{"compound": "CoCrS₂", "space_group": "R3̄m, No. 166", "method": "DFT (PBE)", "net spin moment [μB/atom]": 0.00}
{"compound": "EuAsTe", "space_group": "Pnma, No. 62", "method": "DFT (PBE)", "net spin moment [μB/atom]": 2.13}
{"compound": "LaNiO₃", "space_group": "Pm3̄m, No. 221", "method": "DFT (r2SCAN)", "net spin moment [μB/atom]": 0.20}
{"compound": "LaPtSi₃", "space_group": "I4mm, No. 107", "method": "DFT (r2SCAN)", "net spin moment [μB/atom]": 0.00}
{"compound": "HfCo₃Ni₂", "space_group": "P6/mmm, No. 191", "method": "DFT (PBE)", "net spin moment [μB/atom]": 0.72}
{"compound": "LiHf₂Ir₅B₂", "space_group": "P4/mbm, No. 127", "method": "DFT (PBE)", "net spin moment [μB/atom]": 0.00}
{"compound": "PaF₅ (protactinium(V) fluoride)", "space_group": "P4/nbm, No. 125", "method": "r2SCAN+rVV10", "net spin moment [μB/atom]": 0.00}
{"compound": "Li₂CaAmH₆", "space_group": "Fm3̄m, No. 225", "method": "DFT (r2SCAN)", "net spin moment [μB/atom]": 0.70}
{"compound": "Ba₃FeOsO₇", "space_group": "Amm2, No. 38", "method": "r2SCAN+U", "remark": "the magnetic order is undecided", "net spin moment [μB/atom]": 0.17}
{"compound": "TaSiAs", "space_group": "P4/nmm", "method": "DFT (PBE)", "net spin moment [μB/atom]": 0.00}
{"compound": "MgHfO3", "space_group": "C2/m", "method": "PBE0", "net spin moment [μB/atom]": 0.00}
{"compound": "SrBiF₆", "space_group": "Cmme, No. 67", "method": "DFT (PBEsol)", "net spin moment [μB/atom]": 0.00}
{"compound": "Mg(SO₃F)₂·H₂O", "space_group": "P2/c, No. 13", "method": "HSE06+D3", "net spin moment [μB/atom]": 0.00}
{"compound": "MnF₂ (manganous fluoride)", "space_group": "Pmn2₁, No. 31", "method": "r2SCAN+U", "net spin moment [μB/atom]": 0.00}
{"compound": "Cu₃Fe₃O₈", "space_group": "R3̄m, No. 166", "method": "DFT (r2SCAN)", "net spin moment [μB/atom]": 0.07}
{"compound": "Cu2WS4", "space_group": "P-42m", "method": "r2SCAN+rVV10", "net spin moment [μB/atom]": 0.00}
{"compound": "BaCu₂P₄", "space_group": "Cmce, No. 64", "method": "DFT (r2SCAN)", "net spin moment [μB/atom]": 0.00}
{"compound": "TbBe₂H₂", "space_group": "P3̄m1, No. 164", "method": "DFT (PBE)", "remark": "4f moments left out", "net spin moment [μB/atom]": 0.00}
{"compound": "HfTaN₃", "space_group": "Pnma, No. 62", "method": "DFT (r2SCAN)", "net spin moment [μB/atom]": 0.00}
{"compound": "FeGaN2F6", "space_group": "Ima2", "method": "r2SCAN+U", "net spin moment [μB/atom]": 0.00}
{"compound": "CdZn₂InTe₄", "space_group": "R3m, No. 160", "method": "DFT (r2SCAN)", "net spin moment [μB/atom]": 0.00}
{"compound": "LaRuSi", "space_group": "P4/nmm", "method": "DFT (PBE)", "net spin moment [μB/atom]": 0.00}
{"compound": "Cu₄SnP₁₀", "space_group": "R3m, No. 160", "method": "DFT (r2SCAN)", "net spin moment [μB/atom]": 0.00}
{"compound": "GaF3", "space_group": "R-3", "method": "r2SCAN+D4", "net spin moment [μB/atom]": 0.00}